Computed values

LDA + Kubo-Greenwood on PBEsol geometries gives randomly distributed substitutional I on Mo sites in cubic Mo in Im-3m (3.0 per 100 lattice sites, atoms at rest, averaged over directions) a residual electrical resistivity of 26.4 uOhm cm and a ρ_res/c (c = defect concentration) of 8.8 μΩ cm per % of sites.
r²SCAN + Kubo-Greenwood on PBEsol geometries gives randomly placed Ge atoms on Cu sites in Cu in Fm-3m (2.9 per 100 lattice sites, atoms at rest, averaged over directions) a residual electrical resistivity of 7.6 uOhm cm and a ρ_res/c (c = defect concentration) of 2.6 μΩ cm per % of sites.